Computed values

compound, symmetry, system, functional, remark, electron work function [eV]
FeNi3, -, "(111)-oriented film, roughly 8 Å in thickness, outermost Ni sites occupied by Pd", PBE, doubtful, 5.1
Ti4HfN5 (001) surface, Immm, film 22.7 angstroms in thickness, PBEsol, -, 3.1